[DFT-r2SCAN] La2AgSbO6 (P21/c), (010) slab: surface energy = 1.04 J/m²
[DFT-r2SCAN] Ti2IrO6 (P42/mnm): volume = 10.6 Å³ per atom
[DFT-r2SCAN] FeNi5Rh2 (I4/mmm): shear modulus = 102 GPa, Young's modulus = 265 GPa
[r2SCAN+rVV10] CsSn9Se18 (P-3m1): volume = 35.9 Å³ per atom
[DFT-r2SCAN] Cu2SeS (Pna21): computed band gap = 0.00 eV
[r2SCAN, against HSE06's band edges] Ba3HfO5 (Amm2), hydrogen at an interstitial site: formation energy of interstitial H⁺ at the valence-band top, from H2 gas = -1.87 eV
[DFT-r2SCAN] GaAlSb2 (R3m), (11-20) surface: surface energy = 0.61 J/m²
[r2SCAN+rVV10] As2S3 (I213), (110) slab (remark: may be polar): surface energy = 0.24 J/m²
[DFT-r2SCAN] Li4SrCa3Al4N8 (P1): bulk modulus = 113 GPa
[PET-MAD, on structures that it relaxed and DFT didn't] full-Heusler Co2MnGe, (110) slab (remark: on (110), next to Co, Ge and Mn): energy of N2's fragments side by side by a learned potential, which relaxed the structures = -1.23 eV
[HSE06 with spin-orbit coupling where it matters, averaged at 300 K, over all directions] orthorhombic MgGeN2, carriers: holes: mean hole mass in HSE06 = 1.04 mₑ
[DFT-r2SCAN] Pb8Cd(BO3)6 (R-3): volume = 15.4 Å³ per atom